Formula	Case	Functional	Remark	I_IR per cell (E ⊥ surface) [km/mol]
monoclinic HfO2(001) surface after amination, with 3.8 bridging NH2 per nm² and 3.8 bridging OH per nm²	band of the bend of NH bonded to two Hf and Si (the higher in wavenumber of 2 such; one mode per cell) at the reacting site after the step N-H* + SiMe3(NMe2) → N-SiMe3* + HNMe2, 1.1 nm² cell	r2SCAN+rVV10	not checked against measurements; the product may have lower forms	32